Calculated properties

(100)-oriented HfFeNiSi2 surface (I-4m2, No. 119), film thickness 7.4 Å
functional: HISS
remark: doubtful
E_vac − E_F: 4.58 eV

TiSTe (R-3m, No. 166), two-dimensional (2D) nanosheet, 3 layers thick
functional: MS-PBEl
remark: doubtful
E_vac − E_F: 4.54 eV